Relaxed structures from a DFT study of Co on Si's site at the Lomer edge dislocation in Si (Fd-3m)

They can include metastable forms and reference structures, such as a clean host or a free molecule. Learned potentials proposed many of the starting structures, and made any amorphous part.

The defect in the dipole's cell (CoSi559, net moment 1 μB), relaxed in r2SCAN:
560
Lattice="19.118 -19.3038 -1.9265 19.1181 19.3038 1.9234 0 0 15.3992" pbc="T T T"
Si 19.193 -17.247 0
Si 21.211 -15.866 -0.001
Si 17.381 -15.843 -0.003
Si 15.886 -11.684 0.001
Si 19.622 -11.741 0
Si 23.466 -11.732 -0.001
Si 12.089 -11.609 0.025
Si 25.448 -10.367 -0.001
Si 14.021 -10.329 0.016
Si 17.776 -10.321 0.001
Si 21.547 -10.346 -0.001
Si 8.275 -6.475 0.002
Si 12.114 -6.475 0.001
Si 15.822 -6.316 0.002
Si 19.53 -6.194 0
Si 23.398 -6.162 0
Si 27.352 -6.029 -0.001
Si 31.275 -6.029 -0.001
Si 10.194 -5.239 0.001
Si 6.492 -5.025 0.001
Si 13.897 -5.025 0.001
Si 17.575 -4.82 0
Si 21.394 -4.805 0
Si 25.29 -4.733 0.001
Si 33.337 -4.734 0.001
Si 29.313 -4.564 0
Si 9.003 -1.244 0
Si 11.385 -1.245 0
Si 5.411 -0.765 0.001
Si 14.977 -0.765 0
Si 1.54 -0.709 0.001
Si 18.849 -0.71 0
Si 22.723 -0.666 -0.001
Si 35.903 -0.665 -0.002
Si 26.67 -0.524 0.005
Si 31.957 -0.523 0.006
Si 18.847 -18.592 1.924
Si 17.553 -14.489 1.924
Si 21.383 -14.496 1.924
Si 19.513 -13.109 1.924
Si 23.389 -13.135 1.923
Si 15.795 -12.991 1.925
Si 10.195 -9.021 1.925
Si 14.04 -9.025 1.925
Si 17.78 -8.985 1.924
Si 21.55 -8.954 1.924
Si 25.449 -8.931 1.924
Si 29.313 -8.923 1.923
Si 8.266 -7.752 1.925
Si 12.123 -7.752 1.925
Si 15.885 -7.634 1.925
Si 19.624 -7.562 1.924
Si 23.469 -7.566 1.924
Si 27.376 -7.478 1.924
Si 10.194 -3.993 1.925
Si 6.584 -3.723 1.925
Si 13.805 -3.723 1.925
Si 17.388 -3.462 1.924
Si 21.216 -3.434 1.924
Si 25.167 -3.331 1.925
Si 33.46 -3.332 1.925
Si 29.314 -3.099 1.924
Si 8.506 -2.478 1.925
Si 11.883 -2.478 1.925
Si 4.987 -2.1 1.926
Si 15.401 -2.099 1.924
Si 19.197 -2.054 1.924
Si 23.057 -2.017 1.924
Si 35.569 -2.017 1.924
Si 27.061 -1.878 1.927
Si 31.566 -1.879 1.927
Si 7.938 1.896 1.925
Si 12.45 1.896 1.925
Si 3.936 2.023 1.926
Si 16.454 2.022 1.925
Si 20.314 2.056 1.924
Si 24.115 2.1 1.921
Si 34.511 2.101 1.92
Si 27.655 2.538 1.932
Si 30.97 2.541 1.936
Si 10.194 3.112 1.925
Si 6.042 3.344 1.925
Si 14.346 3.343 1.925
Si 18.296 3.437 1.924
Si 22.127 3.46 1.923
Si 25.705 3.73 1.921
Si 32.92 3.731 1.922
Si 29.31 4.13 1.904
Si 8.257 7.486 1.925
Si 12.132 7.486 1.925
Si 16.041 7.571 1.925
Si 19.886 7.562 1.925
Si 23.621 7.62 1.924
Si 27.417 7.696 1.947
Si 10.195 8.93 1.925
Si 14.06 8.937 1.925
Si 17.96 8.956 1.926
Si 21.731 8.983 1.925
Si 25.486 8.975 1.939
Si 29.313 9.005 1.922
Si 23.686 12.988 1.926
Si 16.111 13.141 1.926
Si 19.977 13.109 1.925
Si 18.114 14.499 1.926
Si 21.932 14.483 1.925
Si 19.194 -17.249 3.849
Si 21.212 -15.867 3.849
Si 15.886 -11.684 3.849
Si 19.622 -11.741 3.848
Si 23.467 -11.732 3.848
Si 12.091 -11.608 3.826
Si 25.448 -10.367 3.848
Si 14.022 -10.328 3.834
Si 17.776 -10.321 3.848
Si 21.547 -10.346 3.848
Si 8.275 -6.475 3.849
Si 12.114 -6.475 3.848
Si 15.822 -6.316 3.847
Si 19.529 -6.195 3.848
Si 23.398 -6.162 3.848
Si 27.352 -6.029 3.848
Si 31.275 -6.029 3.848
Si 10.194 -5.239 3.849
Si 6.493 -5.025 3.849
Si 13.897 -5.025 3.849
Si 17.575 -4.82 3.848
Si 21.394 -4.805 3.848
Si 25.29 -4.732 3.848
Si 33.336 -4.733 3.848
Si 29.313 -4.563 3.848
Si 9.003 -1.244 3.849
Si 14.978 -0.765 3.849
Si 18.85 -0.709 3.849
Si 22.726 -0.662 3.849
Si 35.9 -0.662 3.848
Si 26.675 -0.516 3.848
Si 31.952 -0.516 3.848
Si 7.545 0.545 3.85
Si 12.843 0.545 3.85
Si 16.786 0.668 3.849
Si 20.66 0.711 3.849
Si 24.534 0.772 3.849
Si 34.093 0.773 3.848
Si 28.126 1.285 3.847
Si 30.501 1.285 3.85
Si 10.194 4.574 3.85
Si 6.166 4.742 3.85
Si 14.224 4.741 3.85
Si 18.125 4.808 3.849
Si 21.956 4.813 3.849
Si 25.65 5.02 3.848
Si 32.977 5.02 3.849
Co 29.315 5.099 3.849
Si 8.23 6.037 3.85
Si 12.159 6.037 3.85
Si 16.118 6.168 3.85
Si 19.996 6.193 3.849
Si 23.713 6.312 3.848
Si 27.55 6.35 3.845
Si 31.078 6.352 3.85
Si 17.958 10.348 3.85
Si 21.728 10.319 3.849
Si 25.468 10.278 3.848
Si 14.059 10.373 3.85
Si 19.883 11.741 3.849
Si 23.623 11.67 3.848
Si 22.119 15.841 3.849
Si 20.31 17.249 3.849
Si 17.382 -15.844 3.851
Si 11.386 -1.245 3.85
Si 5.41 -0.765 3.85
Si 1.539 -0.709 3.85
Si 3.603 0.668 3.85
Si 16.039 11.737 3.85
Si 12.132 11.825 3.85
Si 18.291 15.87 3.85
Si 27.419 7.693 5.747
Si 18.85 -18.594 5.774
Si 17.579 -14.486 5.775
Si 21.394 -14.496 5.773
Si 19.53 -13.107 5.774
Si 23.396 -13.135 5.773
Si 15.826 -12.992 5.777
Si 10.195 -9.015 5.773
Si 14.035 -9.03 5.76
Si 17.78 -8.985 5.773
Si 21.55 -8.954 5.772
Si 25.449 -8.931 5.773
Si 29.313 -8.923 5.773
Si 8.265 -7.75 5.773
Si 12.124 -7.75 5.773
Si 15.882 -7.637 5.766
Si 19.624 -7.562 5.773
Si 23.469 -7.566 5.772
Si 27.376 -7.478 5.772
Si 10.194 -3.993 5.774
Si 6.584 -3.723 5.774
Si 13.805 -3.723 5.773
Si 17.388 -3.461 5.772
Si 21.216 -3.434 5.773
Si 25.167 -3.331 5.771
Si 33.46 -3.332 5.771
Si 29.314 -3.099 5.772
Si 8.506 -2.478 5.774
Si 11.883 -2.479 5.774
Si 4.987 -2.1 5.775
Si 15.402 -2.099 5.773
Si 19.197 -2.054 5.773
Si 23.057 -2.017 5.773
Si 35.569 -2.017 5.772
Si 27.061 -1.878 5.77
Si 31.565 -1.878 5.77
Si 7.938 1.895 5.775
Si 12.45 1.895 5.774
Si 3.936 2.022 5.775
Si 16.454 2.022 5.774
Si 20.314 2.055 5.774
Si 24.115 2.1 5.777
Si 34.512 2.1 5.776
Si 27.656 2.539 5.762
Si 30.972 2.537 5.766
Si 10.194 3.112 5.775
Si 6.043 3.343 5.775
Si 14.346 3.343 5.775
Si 18.296 3.437 5.774
Si 22.127 3.46 5.776
Si 25.706 3.73 5.775
Si 32.921 3.73 5.775
Si 29.316 4.128 5.794
Si 8.257 7.486 5.775
Si 12.132 7.485 5.775
Si 16.041 7.571 5.774
Si 19.887 7.561 5.773
Si 23.622 7.619 5.773
Si 10.195 8.93 5.774
Si 14.06 8.936 5.774
Si 17.961 8.956 5.774
Si 21.732 8.983 5.773
Si 25.488 8.973 5.757
Si 29.313 9.005 5.774
Si 23.686 12.988 5.771
Si 16.111 13.141 5.775
Si 19.978 13.109 5.774
Si 18.114 14.498 5.774
Si 21.932 14.483 5.773
Si 19.2 -17.25 7.699
Si 21.216 -15.866 7.698
Si 17.391 -15.842 7.699
Si 15.895 -11.678 7.7
Si 19.629 -11.739 7.699
Si 23.47 -11.731 7.698
Si 12.132 -11.547 7.705
Si 25.45 -10.366 7.698
Si 10.195 -10.29 7.701
Si 14.054 -10.288 7.701
Si 17.784 -10.318 7.699
Si 21.552 -10.344 7.698
Si 8.273 -6.474 7.698
Si 12.115 -6.473 7.697
Si 15.821 -6.318 7.692
Si 19.53 -6.195 7.697
Si 23.398 -6.162 7.696
Si 27.352 -6.029 7.697
Si 31.275 -6.03 7.697
Si 10.194 -5.24 7.698
Si 6.492 -5.024 7.698
Si 13.898 -5.024 7.698
Si 17.574 -4.821 7.694
Si 21.394 -4.805 7.697
Si 25.29 -4.733 7.695
Si 33.337 -4.734 7.695
Si 29.313 -4.564 7.696
Si 9.003 -1.246 7.699
Si 11.386 -1.246 7.7
Si 5.411 -0.767 7.7
Si 14.977 -0.766 7.699
Si 1.541 -0.711 7.7
Si 18.848 -0.711 7.699
Si 22.723 -0.666 7.699
Si 35.904 -0.666 7.698
Si 26.67 -0.524 7.691
Si 31.957 -0.525 7.692
Si 7.546 0.544 7.7
Si 12.842 0.544 7.699
Si 3.604 0.667 7.7
Si 16.785 0.668 7.699
Si 20.658 0.71 7.699
Si 24.53 0.768 7.699
Si 34.097 0.768 7.699
Si 28.125 1.274 7.683
Si 30.503 1.273 7.686
Si 10.194 4.573 7.699
Si 6.17 4.742 7.699
Si 14.219 4.741 7.7
Si 18.114 4.808 7.699
Si 21.93 4.817 7.7
Si 25.611 5.028 7.701
Si 33.016 5.028 7.701
Si 8.232 6.037 7.699
Si 12.157 6.037 7.699
Si 16.111 6.168 7.7
Si 19.978 6.196 7.7
Si 23.682 6.311 7.701
Si 27.392 6.479 7.708
Si 31.235 6.479 7.709
Si 17.958 10.348 7.698
Si 21.728 10.319 7.697
Si 25.473 10.273 7.683
Si 14.059 10.373 7.699
Si 16.04 11.736 7.699
Si 19.883 11.741 7.698
Si 23.627 11.666 7.689
Si 12.132 11.825 7.699
Si 22.119 15.842 7.697
Si 18.291 15.87 7.698
Si 20.31 17.25 7.698
Si 29.314 5.253 7.769
Si 18.852 -18.595 9.623
Si 17.581 -14.485 9.624
Si 21.396 -14.495 9.623
Si 19.532 -13.106 9.623
Si 23.397 -13.134 9.623
Si 15.828 -12.991 9.624
Si 10.195 -9.008 9.624
Si 14.053 -9.002 9.625
Si 17.784 -8.982 9.624
Si 21.553 -8.952 9.623
Si 25.45 -8.93 9.623
Si 29.313 -8.922 9.623
Si 8.262 -7.745 9.625
Si 12.127 -7.745 9.624
Si 15.896 -7.619 9.624
Si 19.628 -7.561 9.623
Si 23.471 -7.564 9.623
Si 27.377 -7.477 9.623
Si 10.194 -3.996 9.624
Si 6.584 -3.724 9.624
Si 13.806 -3.724 9.624
Si 17.385 -3.467 9.623
Si 21.215 -3.436 9.623
Si 25.166 -3.334 9.619
Si 33.462 -3.335 9.62
Si 29.314 -3.103 9.621
Si 8.506 -2.48 9.624
Si 11.883 -2.481 9.625
Si 4.987 -2.1 9.625
Si 15.401 -2.1 9.623
Si 19.194 -2.058 9.623
Si 23.055 -2.019 9.623
Si 35.571 -2.019 9.622
Si 27.061 -1.883 9.617
Si 31.566 -1.884 9.618
Si 7.939 1.895 9.624
Si 12.449 1.895 9.624
Si 3.939 2.021 9.625
Si 16.451 2.021 9.624
Si 20.308 2.054 9.624
Si 24.105 2.1 9.624
Si 34.522 2.101 9.623
Si 27.62 2.479 9.624
Si 31.007 2.478 9.627
Si 10.194 3.111 9.624
Si 6.044 3.343 9.624
Si 14.344 3.343 9.624
Si 18.291 3.437 9.624
Si 22.117 3.461 9.625
Si 25.7 3.725 9.624
Si 32.927 3.725 9.624
Si 8.258 7.486 9.624
Si 12.131 7.486 9.624
Si 16.038 7.572 9.624
Si 19.879 7.564 9.624
Si 23.613 7.625 9.624
Si 27.377 7.756 9.628
Si 10.195 8.93 9.624
Si 14.058 8.937 9.624
Si 17.955 8.958 9.625
Si 21.724 8.986 9.624
Si 25.454 9.015 9.624
Si 23.687 12.986 9.615
Si 16.111 13.141 9.623
Si 19.977 13.108 9.623
Si 18.114 14.499 9.623
Si 21.933 14.481 9.619
Si 29.314 3.983 9.657
Si 19.2 -17.25 11.548
Si 21.216 -15.866 11.548
Si 17.391 -15.842 11.548
Si 15.895 -11.678 11.549
Si 19.629 -11.739 11.548
Si 23.47 -11.731 11.548
Si 12.131 -11.547 11.544
Si 25.45 -10.366 11.548
Si 10.195 -10.29 11.548
Si 14.054 -10.288 11.548
Si 17.784 -10.318 11.549
Si 21.552 -10.344 11.548
Si 19.53 -6.195 11.549
Si 23.399 -6.16 11.548
Si 27.352 -6.029 11.548
Si 31.275 -6.029 11.548
Si 21.394 -4.806 11.549
Si 25.292 -4.73 11.548
Si 33.335 -4.731 11.549
Si 29.313 -4.564 11.548
Si 9.003 -1.246 11.549
Si 11.385 -1.246 11.549
Si 14.977 -0.766 11.549
Si 1.543 -0.713 11.55
Si 18.847 -0.712 11.548
Si 22.722 -0.666 11.548
Si 35.905 -0.666 11.547
Si 26.663 -0.544 11.548
Si 31.964 -0.544 11.548
Si 7.546 0.544 11.549
Si 12.842 0.544 11.549
Si 16.784 0.668 11.549
Si 20.656 0.709 11.548
Si 24.529 0.767 11.548
Si 34.098 0.768 11.547
Si 28.121 1.241 11.547
Si 30.506 1.241 11.549
Si 10.194 4.573 11.549
Si 6.17 4.742 11.549
Si 14.219 4.741 11.549
Si 18.112 4.808 11.549
Si 21.928 4.818 11.549
Si 25.607 5.026 11.548
Si 33.019 5.026 11.548
Si 29.313 5.253 11.548
Si 8.232 6.038 11.549
Si 12.156 6.037 11.549
Si 16.11 6.169 11.549
Si 19.976 6.197 11.549
Si 23.679 6.313 11.548
Si 27.388 6.476 11.547
Si 31.238 6.477 11.548
Si 21.723 10.322 11.548
Si 25.454 10.301 11.548
Si 14.058 10.374 11.549
Si 17.954 10.35 11.55
Si 16.037 11.739 11.55
Si 19.879 11.743 11.549
Si 23.611 11.685 11.548
Si 12.131 11.826 11.549
Si 22.122 15.836 11.548
Si 18.293 15.868 11.549
Si 20.313 17.246 11.548
Si 8.273 -6.474 11.552
Si 12.116 -6.473 11.551
Si 15.821 -6.318 11.557
Si 10.194 -5.24 11.551
Si 6.491 -5.024 11.551
Si 13.898 -5.024 11.55
Si 17.574 -4.821 11.553
Si 5.412 -0.767 11.55
Si 3.605 0.667 11.55
Si 29.313 3.983 13.44
Si 18.849 -18.592 13.474
Si 17.578 -14.486 13.472
Si 21.394 -14.495 13.473
Si 19.53 -13.107 13.473
Si 23.395 -13.134 13.473
Si 15.826 -12.992 13.472
Si 10.195 -9.014 13.476
Si 14.035 -9.03 13.489
Si 17.779 -8.985 13.476
Si 21.55 -8.953 13.474
Si 25.449 -8.93 13.473
Si 29.313 -8.922 13.473
Si 8.264 -7.75 13.476
Si 12.124 -7.749 13.476
Si 15.881 -7.637 13.483
Si 19.624 -7.562 13.475
Si 23.469 -7.564 13.473
Si 27.376 -7.478 13.473
Si 10.194 -3.993 13.475
Si 6.584 -3.723 13.476
Si 13.805 -3.723 13.475
Si 17.388 -3.462 13.475
Si 21.215 -3.435 13.473
Si 25.166 -3.334 13.476
Si 33.461 -3.333 13.477
Si 29.314 -3.102 13.475
Si 8.506 -2.478 13.475
Si 11.883 -2.479 13.475
Si 4.987 -2.099 13.476
Si 15.401 -2.099 13.474
Si 19.197 -2.054 13.475
Si 23.056 -2.019 13.474
Si 35.57 -2.018 13.473
Si 27.061 -1.883 13.479
Si 31.565 -1.882 13.479
Si 7.939 1.895 13.474
Si 12.449 1.895 13.474
Si 3.939 2.021 13.475
Si 16.451 2.021 13.474
Si 20.308 2.054 13.473
Si 24.105 2.1 13.473
Si 34.522 2.101 13.472
Si 27.619 2.479 13.469
Si 31.007 2.478 13.472
Si 10.194 3.111 13.474
Si 6.044 3.344 13.474
Si 14.344 3.343 13.474
Si 18.291 3.437 13.474
Si 22.117 3.461 13.473
Si 25.699 3.725 13.472
Si 32.926 3.725 13.472
Si 8.258 7.486 13.474
Si 12.131 7.486 13.474
Si 16.037 7.572 13.475
Si 19.879 7.564 13.474
Si 23.612 7.625 13.472
Si 27.376 7.757 13.467
Si 10.195 8.931 13.474
Si 14.058 8.938 13.474
Si 17.955 8.959 13.474
Si 21.723 8.986 13.473
Si 25.453 9.015 13.471
Si 23.686 12.986 13.48
Si 16.109 13.143 13.475
Si 19.977 13.108 13.475
Si 18.114 14.498 13.475
Si 21.933 14.482 13.478
Si 29.313 5.253 15.327
Si 7.546 0.545 15.4
Si 12.842 0.545 15.399
Si 3.604 0.668 15.4
Si 16.785 0.669 15.399
Si 20.659 0.711 15.398
Si 24.53 0.768 15.397
Si 34.097 0.769 15.397
Si 28.123 1.274 15.411
Si 30.502 1.275 15.414
Si 10.194 4.574 15.399
Si 6.17 4.742 15.399
Si 14.219 4.741 15.399
Si 18.113 4.808 15.399
Si 21.93 4.817 15.398
Si 25.61 5.028 15.395
Si 33.016 5.029 15.395
Si 8.232 6.038 15.399
Si 12.157 6.037 15.399
Si 16.111 6.168 15.399
Si 19.978 6.196 15.398
Si 23.681 6.311 15.396
Si 27.391 6.479 15.386
Si 31.234 6.479 15.387
Si 17.957 10.349 15.4
Si 21.728 10.319 15.4
Si 25.472 10.274 15.412
Si 14.059 10.373 15.4
Si 16.039 11.738 15.4
Si 19.883 11.741 15.4
Si 23.626 11.667 15.406
Si 12.132 11.826 15.4
Si 22.119 15.842 15.401
Si 18.292 15.869 15.4
Si 20.31 17.25 15.4
